First-principles data

We ran r²SCAN+rVV10 on In in place of Zn at the 180° domain wall on (21-30) in wurtzite ZnO (an IDB* with a kink every 2½ cells, whose step moves those kinks, charge +1, one defect per 89 Å² of wall) and found that its distance from In to its nearest bonded neighbour at the lowest-energy domain-wall site is 2.03 angstrom, its Q_B(In), lowest-energy site at the wall is 1.85 e, its shortest bond length of In in the energetically favoured domain is 2.05 angstrom and its Bader atomic charge of In in the domain where it is most stable is 1.84 e.